Ca6Au2In (Immm) by r2SCAN meta-GGA -> plasma frequency 2.23 eV, rms Fermi velocity 3.11 ×10⁵ m/s, resistivity times mean free path 34.6 ×10⁻¹⁶ Ω m², lowest plasma frequency 1.70 eV, highest plasma frequency 2.79 eV, resistivity times mean free path along best axis 25.2 ×10⁻¹⁶ Ω m²
CePtH (Cmcm) by r2SCAN meta-GGA -> plasma frequency 2.65 eV, rms Fermi velocity 2.52 ×10⁵ m/s, resistivity times mean free path 22.6 ×10⁻¹⁶ Ω m², lowest plasma frequency 2.39 eV, highest plasma frequency 2.91 eV, resistivity times mean free path along best axis 19.3 ×10⁻¹⁶ Ω m²
Ti15NbO32 (P-4m2) by r2SCAN+U -> plasma frequency 1.46 eV, rms Fermi velocity 3.09 ×10⁵ m/s, resistivity times mean free path 75.2 ×10⁻¹⁶ Ω m², lowest plasma frequency 0.39 eV, highest plasma frequency 1.77 eV, resistivity times mean free path along best axis 52.2 ×10⁻¹⁶ Ω m²
ZrTi4Cu (P4/mmm) by r2SCAN meta-GGA -> plasma frequency 3.28 eV, rms Fermi velocity 2.94 ×10⁵ m/s, resistivity times mean free path 14.7 ×10⁻¹⁶ Ω m², lowest plasma frequency 3.16 eV, highest plasma frequency 3.34 eV, resistivity times mean free path along best axis 13.7 ×10⁻¹⁶ Ω m²
TiAu2Zn6 (C2/m) by r2SCAN meta-GGA -> plasma frequency 5.16 eV, rms Fermi velocity 7.17 ×10⁵ m/s, resistivity times mean free path 13.9 ×10⁻¹⁶ Ω m², lowest plasma frequency 4.97 eV, highest plasma frequency 5.39 eV, resistivity times mean free path along best axis 12.7 ×10⁻¹⁶ Ω m²
Ca3Pt2Ga4 (C2/m) by r2SCAN meta-GGA -> plasma frequency 4.05 eV, rms Fermi velocity 5.13 ×10⁵ m/s, resistivity times mean free path 17.0 ×10⁻¹⁶ Ω m², lowest plasma frequency 2.99 eV, highest plasma frequency 5.14 eV, resistivity times mean free path along best axis 11.2 ×10⁻¹⁶ Ω m²
Bi2InO5 (Pnma) by r2SCAN meta-GGA -> plasma frequency 2.03 eV, rms Fermi velocity 3.51 ×10⁵ m/s, resistivity times mean free path 48.7 ×10⁻¹⁶ Ω m², lowest plasma frequency 0.16 eV, highest plasma frequency 2.92 eV, resistivity times mean free path along best axis 24.6 ×10⁻¹⁶ Ω m²
La2Al3Ge4 (Cmce) by r2SCAN meta-GGA -> plasma frequency 3.16 eV, rms Fermi velocity 5.02 ×10⁵ m/s, resistivity times mean free path 29.0 ×10⁻¹⁶ Ω m², lowest plasma frequency 1.89 eV, highest plasma frequency 4.56 eV, resistivity times mean free path along best axis 17.6 ×10⁻¹⁶ Ω m²
SrAu3Sn3 (Pmmn) by r2SCAN meta-GGA -> plasma frequency 3.77 eV, rms Fermi velocity 6.39 ×10⁵ m/s, resistivity times mean free path 24.1 ×10⁻¹⁶ Ω m², lowest plasma frequency 3.32 eV, highest plasma frequency 4.26 eV, resistivity times mean free path along best axis 19.9 ×10⁻¹⁶ Ω m²
Sr2Co2GaC (Immm) by r2SCAN meta-GGA -> plasma frequency 2.35 eV, rms Fermi velocity 3.30 ×10⁵ m/s, resistivity times mean free path 34.4 ×10⁻¹⁶ Ω m², lowest plasma frequency 0.69 eV, highest plasma frequency 3.12 eV, resistivity times mean free path along best axis 21.8 ×10⁻¹⁶ Ω m²
Sr2PtCu (R3m) by r2SCAN+rVV10 -> plasma frequency 4.09 eV, rms Fermi velocity 5.46 ×10⁵ m/s, resistivity times mean free path 16.8 ×10⁻¹⁶ Ω m², lowest plasma frequency 3.81 eV, highest plasma frequency 4.23 eV, resistivity times mean free path along best axis 15.4 ×10⁻¹⁶ Ω m²
Ta4Mo5 (I4/mmm) by r2SCAN meta-GGA -> plasma frequency 6.34 eV, rms Fermi velocity 7.25 ×10⁵ m/s, resistivity times mean free path 9.21 ×10⁻¹⁶ Ω m², lowest plasma frequency 5.97 eV, highest plasma frequency 7.03 eV, resistivity times mean free path along best axis 7.34 ×10⁻¹⁶ Ω m²